Formula & Symmetry & Case & Method & Result \\
\hline
SrPdFeAs2 & F222 & +0.8% uniaxial strain along [001] & DFT-PBEsol & volume 19 Å³/atom \\
PbSiGe2 & Pmm2 & - & DFT-HSE06 & volume 26 Å³/atom \\
Pd2CoNiSb8 & P-1 & +0.75% biaxial strain in the (001) plane & DFT-PBEsol & density of states within about 0.4 eV of the Fermi level 0.473 states/eV per atom; energy relative to the unstrained cell 1.547 meV/atom; mean in-plane stress, positive in tension 1.398 GPa \\
Pd2 Sn3 & P-3m1, no. 164 & - & DFT-PBEsol & density of states within about 0.2 eV of the Fermi level 0.453 states/eV per atom \\
rock salt BeO & - & - & DFT (LDA) & energy relative to the P42/mnm structure 413.2 meV/atom \\
CSe2 & P-3m1 & - & rVV10 & density of states within about 0.2 eV of the Fermi level 0.687 states/eV per atom; mean Fermi velocity 5.275 10⁵ m/s; energy relative to the Cmce structure 726.4 meV/atom \\
Zn2Si2P3Sb & C2 & - & PBEsol+D3 & hole mass (harmonic mean over directions) 0.218 m_e \\
Al5 Rh2 Ta1 & I4/mmm, no. 139 & - & MS-PBEl & density of states within about 0.2 eV of the Fermi level 0.167 states/eV per atom \\